Computed values

According to HSE06@PBE, ZnSnAl4O8 in C2/m has a theoretical minimum direct band gap of 2.341 eV.
According to rev-vdW-DF2, tetragonal WAs₂ in I4/mmm has a cell volume per atom of 18.6 Å³ per atom.